formula	space group	system	experiment	functional	remark	result
reaction ZrCl* + H* → Zr* + HCl* on Si-terminated ZrSi2(021) (axes c < a < b)	-	-	-	rev-vdW-DF2	this method missed its lab check; probably too high; no saddle, and the path may rise further; the top lies below the separated reactants or products	energy of the highest point on the proposed path relative to the reactants adsorbed separately 2.59 eV
elementary step CCHCHCHO* + O* → CCHCHCO* + OH* on Ru(10-11)	-	-	-	harmonic transition-state theory on rev-vdW-DF2	this method missed its lab check on barriers	log10 of the site-normalized forward rate constant in s⁻¹ at unit coverages, 200 °C -0.9; log10 of the site-normalized forward rate constant in s⁻¹ at unit coverages, 300 °C 1.6; log10 of the site-normalized forward rate constant in s⁻¹ at unit coverages, 400 °C 3.3; log10 of the site-normalized backward rate constant in s⁻¹ at unit coverages, 300 °C 2.6
gas-phase reaction of Zn(C2H5)2 with (CH3)2NNH2 to form Zn(CH3N(CH3)NH)(C2H5) by proton transfer and C2H6 elimination	-	-	-	ωB97X-D3(BJ)	-	r(Zn–N) for the bond formed in the first product 1.82 angstrom; Mayer bond order between the newly bonded Zn and N atoms in the first product 0.97; Hirshfeld partial charge on the Zn atom of the first product 0.51 e; H-C bond length in the second product (bond formed by the reaction) 1.10 angstrom; Mayer bond order (MBO) of the newly formed H–C bond in the second product 0.98
elementary step Mo(PF3)3* + * → Mo(PF3)2* + PF3* on Si-terminated Mo3Si(110)	-	-	-	harmonic transition-state theory on optB88-vdW//rev-vdW-DF2	the same calculation in rev-vdW-DF2 missed its lab check on barriers	log10(kf/s⁻¹) at 200 °C 1.2; log10(kf/s⁻¹) at 300 °C 3.5; log10(kf/s⁻¹) at 400 °C 5.0; log10 of the site-normalized backward rate constant in s⁻¹ at unit coverages, 300 °C 4.1
amorphous InGaZnO4 with a low mass density of 4.75 g cm⁻³	-	O atom (bonded to 2 In and 1 Ga; to 1 In, 1 Ga and 1 Zn without the defect; 3.63 Å from the defect) at an O vacancy (charge +2; the missing O was bonded to 2 In and 1 Ga; nearest metals Ga at 2.0 Å, In at 2.4 Å, Zn at 2.8 Å, Ga at 2.8 Å and In at 2.8 Å)	-	r2SCAN	such values missed their lab check; a learned potential made the glass; includes a lasting rearrangement of the glass	electric quadrupole coupling constant C_Q of the O-17 nucleus 4.92 MHz; η (EFG) 0.49
CH3CH* dissociation to CH3C* + H* on the CoSi(100) surface exposing both Co and Si	-	-	-	harmonic transition-state theory on rev-vdW-DF2	this method missed its lab check on barriers	log10(kf/s⁻¹) at 200 °C 7.3; log10(kf/s⁻¹) at 300 °C 8.4; log10(kf/s⁻¹) at 400 °C 9.2; log10 of the site-normalized backward rate constant in s⁻¹ at unit coverages, 300 °C 9.8
a rearranged form of bare monoclinic HfO2(001), after adsorbing 11.4 HCl per nm²	-	1.05 nm² cell	-	r2SCAN+rVV10	a rebuilt layer, which a real surface needn't reach; from a provisional projection	mean H-O ICOHP for added H bonded to 1 O -9.03 eV; avg. H-O bond order from ICOBI, added H on 1 O 0.73
gaseous NbO(OH)	-	name: hydroxooxoniobium	-	ωB97M-V//ωB97X-D3(BJ)	-	spin degeneracy of the electronic ground state 3
hexagonal La2O3	P-3m1, trigonal	pair made of aluminum on the lanthanum site and the oxygen self-interstitial, ground-state structure at each charge state q	-	r2SCAN	the supercell may bias an open shell's anisotropy; not checked against measurements	lowest eigenvalue of the elastic dipole tensor in charge state +1, with the Fermi level at the VBM (positive for lattice expansion) -11.2 eV; second-largest principal value of the elastic dipole tensor Pij at q = +1 with the Fermi level at the valence band edge (positive sign for expansion) -4.6 eV; most positive principal value of the elastic dipole tensor for charge state +1, Fermi level pinned at the VBM (positive for an expansive defect) 5.9 eV
aqueous [VF3(H2O)3]⁺	-	octahedral, doublet	-	ωB97M-V/SMD//B3LYP-D4 with no outer waters	-	lowest V–F Wiberg bond index 0.78; maximum V–F Wiberg bond index 0.84; V–Ow Wiberg bond index (min) 0.30; maximum V–OH₂ Wiberg bond index 0.41
NH3* + Cl* → NH2* + HCl* on the Si-terminated IrSi(011) surface (b < a < c)	-	-	-	harmonic transition-state theory on optB88-vdW//rev-vdW-DF2	the same calculation in rev-vdW-DF2 missed its lab check on barriers	log10 of the site-normalized forward rate constant in s⁻¹ at unit coverages, 200 °C 1.3; log10 of the site-normalized forward rate constant in s⁻¹ at unit coverages, 300 °C 3.6; log10 of the site-normalized forward rate constant in s⁻¹ at unit coverages, 400 °C 5.2; log10 of the site-normalized backward rate constant in s⁻¹ at unit coverages, 300 °C 12.5
reaction Al(CH3)2* + CoCl2* → Al(CH3)2Cl* + CoCl* on the Al/Co-terminated CoAl(110) surface	-	-	-	optB88-vdW//rev-vdW-DF2	the same calculation in rev-vdW-DF2 missed its lab check; the saddle has no imaginary mode on a rigid slab; close to its periodic image, so may depend on the cell's size; a lower path, on which other bonds change too, may exist; the barrier may be too low, as DFT didn't follow the whole path	activation energy relative to the separately adsorbed reactants 0.30 eV
zinc blende InAs	-	titanium on the indium site, q = +1, n_def = 1 × 10²⁰ cm⁻³, no scattering by free carriers	-	PBEsol (partly with r2SCAN force constants) + T-matrix and Boltzmann transport	the same calculation in r2SCAN missed its lab check on dopants that give free carriers; the defect's scattering is probably a little low; the host's gap nearly or wholly closes in this functional	phonon thermal conductivity kph at room temperature for a Casimir length of 20 nm 2.55 W/m·K; phonon thermal conductivity kph at room temperature for a Casimir length of 100 nm 4.76 W/m·K; phonon thermal conductivity kph at room temperature for a Casimir length of 1000 nm 8.34 W/m·K
amorphous Ta2O5 surface bearing 4.7 OH groups per nm²	-	reaction O-H* + Ru(EtCp)2 → O-Ru(EtCp)* + EtCpH (Ru(EtCp)2 = bis(ethylcyclopentadienyl)ruthenium), A = 1.27 nm² per cell	-	r2SCAN+rVV10	not checked against measurements; one patch of a glass that a learned potential made; the slab has a lower form	E(adsorbed products) − E(separated reactants) -0.10 eV; reaction energy from the separated reactants to the separated products 0.91 eV; ΔE_des (gaseous product) 1.01 eV
amorphous form of Ta40W35Si25	-	spin-unpolarized	-	r2SCAN	a learned potential made the glass	average atomic charge of Si (Bader partitioning) -0.92 e; average atomic charge of Ta (Bader partitioning) 0.78 e; average atomic charge of W (Bader partitioning) -0.23 e
bcc Mo(110) / 7.1 F atoms per nm² / bcc W(110) junction	-	bottom-up, ≤ 0.3% lattice strain, aligned close-packed directions	-	r2SCAN	this method missed its lab check; an idealized interface	W_sep (weakest cleavage plane) 2.34 J/m^2
clean molybdenum (110) surface	-	reaction Cl* + AlMe2* → AlMe2Cl (ligand's removal by a reducing agent's fragment; following AlMe2Cl → AlMe2* + Cl*; the grafted Al is bonded to three Mo of the surface), A = 1.12 nm² per surface cell	-	rev-vdW-DF2//r2SCAN+rVV10	not checked against measurements	forward reaction barrier, Ea,fwd 0.45 eV; overall barrier height, largest energy difference between any state and a later, higher one, counting desorption 2.47 eV
clean (110) surface of tungsten	-	methoxo(methyl)bis(methylcyclopentadienyl)hafnium adsorbed on a full inhibitor layer of butylphosphonic acid (bound by BuPO3H2 → PC4H10O3* + ½ H2; 5.4 per nm²), A = 1.48 nm² per cell	-	rev-vdW-DF2//r2SCAN+rVV10	not checked against measurements	E_ads of the molecule (negative = bound) -0.55 eV
β-Si3N4	P63/m, hexagonal	nitrogen–silicon divacancy, charge 0, spin 1/2, on the N site with 3 Si at a mean 1.73 Å, about Cs symmetry, nucleus: Si with 4 N at 1.63 to 1.77 Å, 4.28 Å from the atom with the most spin, mean of 2 alike	-	DD-PBE0 on HSE06 geometries	the isotropic part lacks core polarization	isotropic hyperfine constant a(²⁹Si) 1.59 MHz; anisotropic part b of the silicon-29 hyperfine interaction (where A∥ = a + 2b) -0.41 MHz
SiO2(101) surface (α-cristobalite) bearing 4.9 OH/nm² as single silanols	-	reaction O-Zr(NMe2)3* + H2O + H2O → O-Zr(NMe2)2(OH)* + HNMe2 + H2O (co-reactant's ligand exchange; following O-H* + Zr(NMe2)4 → O-Zr(NMe2)3* + HNMe2; the grafted Zr is bonded to one O and one OH of the surface), A = 1.63 nm² per surface cell	-	transition-state theory on HSE06-D3(BJ)//r2SCAN+rVV10	r2SCAN+rVV10 missed its lab check on barriers; a barrierless path may exist; the products lie above the transition state	log10(k/s⁻¹) from the adsorbed state at 100 °C 10.6; log10(k/s⁻¹) from the adsorbed state at 200 °C 10.9; log10(k/s⁻¹) from the adsorbed state at 300 °C 11.2; log10(k/s⁻¹) from the adsorbed state at 400 °C 11.3
amorphous Ga2O3	-	Ga atom (bonded to 4 O; to 5 O without the defect; 3.17 Å from the defect) at an O vacancy (charge +2; the missing O was bonded to 3 Ga; nearest metals Ga at 2.1 Å, Ga at 2.4 Å, Ga at 3.0 Å, Ga at 3.2 Å and Ga at 3.5 Å)	-	r2SCAN	not checked against measurements; a learned potential made the glass; the structure isn't a minimum in HSE06; includes a lasting rearrangement of the glass; without the cell's charged background, about 0.2 eV higher per unit of positive charge; with the core hole its sign may differ	initial-state Ga 1s core-level binding energy shift relative to the Ga average in the defect-free film 0.64 eV; Ga 1s binding energy shift in the initial-state approximation, relative to the same atom without the defect 0.11 eV
polar o-ZrO2 with 3.12% of the cations replaced by Ca and 1.56% of the O sites left vacant as compensation	-	Zr31CaO63 SQS (one configuration), (111) film strained biaxially by +2%, collective polarization reversal, anions crossing the cation planes, Pbcm-mediated	-	r2SCAN+rVV10	not checked against measurements	ferroelectric switching energy barrier 141.9 meV per formula unit; energy difference between the reversed and initial states at fixed dopant positions -1.0 meV per formula unit; spontaneous polarization Ps (half the switched charge along c) 69.5 μC/cm2; spontaneous polarization in the film thickness direction 39.5 μC/cm2
Cu	Fm-3m	(100) surface, unreconstructed	work function 4.5 eV (single crystal, (100) face)	PBEsol	not checked against measurements	vacuum work function 4.64 eV
the reaction SiCl2CH3* → SiClCH3* + Cl* on Si-terminated C54-TiSi2(111)	-	-	-	RPBE//rev-vdW-DF2	-	ETS − EIS, with the adsorbed reactant as initial state 0.06 eV